BeCdHgSe3 (P3m1, no. 156), (0001) biaxial strain, ε = -0.5%; HSE06 hybrid DFT; theoretical minimum direct band gap 1.199 eV; reciprocal of the direction-averaged inverse hole effective mass 0.270 m₀; strain energy 0.406 meV atom⁻¹; direction-averaged in-plane stress σip (positive for tension) -0.441 GPa
Ta3MoW2C3 (P3m1, no. 156); HSE06 hybrid DFT; ΔHf -0.43 eV atom⁻¹
Mg2GaAl3O8 (R3m); DFT (PBEsol); V/N 9.6 Å^3/atom
InMnGaCl6 (P312, no. 149), ↑↓↑↓ spin stacking of (10-11) planes; r2SCAN meta-GGA (remark: doubtful: it includes the strain energy of another functional's geometry); total energy relative to the ferromagnetically initialized calculation -0.38 meV per Mn atom
H2CdF4 (C2/m, no. 12), at 5 GPa; HSE06 hybrid DFT; theoretical energy gap 7.03 eV
GaAl3BAs5 (R3m, no. 160), 21% unlike-species pairs, R3m ordering; DFT (PBEsol); V/N 21.1 Å^3/atom
Ba4SSe3 (Cmmm, no. 65); r2SCAN meta-GGA; ΔHf -2.40 eV atom⁻¹
Ga3Al5N7As (P3m1, no. 156); vdW-DF2; V/N 13.5 Å^3/atom
Sr2ZrTiO6 (C2/m); SevenNet-0 (machine-learned potential); bulk modulus B0 157 GPa
InPbBi (Cm, no. 8); PET-OMAD-S (machine-learned potential); V/N 29.9 Å^3/atom
Y2NBi (P4/nmm, no. 129); vdW-DF-C09; density of states within about 0.2 eV of the Fermi energy 0.115 states/eV per atom
Pd3Sn (Fm-3m, no. 225); OFR2; density of states within about 0.2 eV of the Fermi energy 0.418 states/eV per atom; mean carrier speed at the Fermi energy 8.400 10⁵ m/s